compound  case  method  remark  interaction potential at an internuclear distance of 1.8 Å [eV]  interaction potential at an internuclear distance of 2 Å [eV]
isolated neutral Se–Os atom pair  lowest-lying state found, measured from the free-atom dissociation limit  scalar-relativistic LDA  not checked against measurements; lacks spin-orbit coupling, which matters here  -2.333  -4.758